| Crystal | Case | Functional | Result |
|---|---|---|---|
| rock salt aluminium arsenide (001) | film thickness 15.8 Å | PBE+D3(BJ) | vacuum work function 4.67 eV |
| NbReS4 | Ta substituting for Nb in a sheet, 25% Ta | PBE | ionization energy 5.74 eV |